First-principles data

compound; space group; functional; formation enthalpy [eV per atom]
olivine-type Ca2GeS4; -; r2SCAN+rVV10; -1.61
tetragonal tungsten bronze Sr3Nb5O15; -; DFT-r2SCAN; -3.10
Mg2Sn2As3P; C2; DFT-r2SCAN; -0.41
KTa2Se4; Pm; r2SCAN+rVV10; -1.04
hafnium tantalum carbide HfTaC2; R-3m, no. 166; DFT-r2SCAN; -0.94
Sr2OI2; Ibam, no. 72; r2SCAN+rVV10; -2.42
cesium vanadium oxide Cs4V2O7; C2/m, no. 12; r2SCAN+rVV10; -2.53
Ti3TaC; C2/m; DFT-r2SCAN; -0.35